Simulation summary

Formula & Symmetry & Method & Distance to the next valence band [eV] \\
\hline
ThCeBa2P4 & P2/m & r2SCAN+rVV10 & 0.00 \\
C26H20O4 & P-1 & r2SCAN+rVV10 & 0.00 \\
C21H16N2O & Cc & r2SCAN+rVV10 & 0.00 \\
Bi2AlLiCs2 & Ibam & r2SCAN+rVV10 & 0.01 \\
Er2TbTl3Te6 & C2/m & r2SCAN+rVV10 & 0.91 \\
C8H18N2S & P-1 & r2SCAN+rVV10 & 0.01 \\
KMg3AlSi3O12H2 & P1 & r2SCAN & 0.00 \\
La2ZrN2Te2 & I4/mmm & r2SCAN & 0.00 \\